{"formula": "monoclinic TaPt2Se2S3Te", "sg": "No. 8", "xc": "DFT (LDA)", "remark": "doubtful: it includes the strain energy of another functional's geometry", "energy of mixing ΔE_mix (reference states: TaPt2Se5Te and TaPt2S5Te, both in space group Cm) [meV/atom]": -26.92}